Calculated properties

With r²SCAN+rVV10, we obtain for NpCaCl<sub>6</sub> in C2/m, No. 12 a modulus of the Np atomic spin moment with SO coupling of 2.71 μB.
Calculations on cubic antiperovskite BiBa<sub>3</sub>N with r²SCAN+rVV10 yield an electron occupation of the 5p subshell per barium atom of 6.0, a barycentre of the filled part of the Ba 5p band referenced to the valence band edge E<sub>v</sub> of -13.67 eV, an electron occupation of the 6s subshell per bismuth atom of 1.8, a barycentre of the filled part of the Bi 6s band referenced to the valence band edge E<sub>v</sub> of -10.18 eV, an electron occupation of the 6p subshell per bismuth atom of 4.8 and a barycentre of the filled part of the Bi 6p band referenced to the valence band edge E<sub>v</sub> of -1.70 eV.